Calculated properties

When an Al(Ga) center in GaRu₂Y₅ in No. 69 (on 1 of 4 sublattice sites) is calculated with r2SCAN meta-GGA, the density of states within about 0.4 eV of the Fermi energy is 0.722 states/eV per atom. When the (110) surface of ScHfIrCo in F-43m (4.5 Å film) is calculated with r2SCAN meta-GGA, the average nearest-neighbor distance is 2.598 Å, the film thickness t from the outermost nuclear positions is 2.525 Å and the minimum interatomic distance is 2.575 Å. We ran r2SCAN meta-GGA on the Co₃Rh₂Ru₂(112̄0) surface in No. 160 (slab thickness = 5.2 Å) (remark: doubtful) and found that its density of states within about 0.2 eV of the Fermi energy is 0.946 states/eV per atom, its electron spin polarization in an energy window around E_F is -35.67 % and its maximum local spin moment is 2.207 μB. We ran HSE03 on CuHf₆Zn₅ in No. 71 and found that its calculated electronic band gap is 0.00 eV. We ran HSE12 on Co₃Si₄Zr₂ in No. 64 and found that its density of states within about 0.4 eV of the Fermi energy is 0.312 states/eV per atom. We ran r2SCAN+rVV10 on Zn substituting for Co in Ba2CoPtO6 in Fm-3m (1 in 4) (remark: not the ground state) and found that its density of states within about 0.4 eV of the Fermi energy is 0.432 states/eV per atom, its electron spin polarization in an energy window around E_F is -80.72 %, its M_tot per cell is 17 μB and its maximum local spin moment is 2.950 μB. We ran DFT (PBEsol) on a neutral V(Rh) center (14-fold site) in Ge₂HfRh₃ in No. 194 (vs. pure elements, 36 atoms/cell) and found that its formation energy E_f is 2.06 eV. When the AuBaNiSn₂(100) surface in No. 129 (slab thickness = 4.7 Å) is calculated with DFT-LDA (remark: doubtful: it includes the strain energy of another functional's geometry), the E_surf is 0.80 J/m^2. When Ag₄CoIr₃Te₈ in No. 166 is calculated with r2SCAN meta-GGA, the cell volume per atom is 27.1 Å³/atom. We ran DFT (PBEsol) on Cr₂Fe in No. 69 and found that its density of states within about 0.2 eV of the Fermi energy is 0.876 states/eV per atom, its average Fermi velocity is 3.804 10⁵ m/s, its electron spin polarization in an energy window around E_F is 10.51 %, its Hill shear modulus is 121.5 GPa, its modulus of elasticity (Hill average) is 315.3 GPa and its maximum local spin moment is 1.874 μB. When HfWC in P31m is calculated with DFT-LDA (remark: doubtful: it includes the strain energy of another functional's geometry), the enthalpy of formation is -0.47 eV atom⁻¹. We ran SG4 on the GaI₅Rb₄(100) surface in No. 79 (slab thickness = 22.5 Å) and found that its EA is 1.65 eV.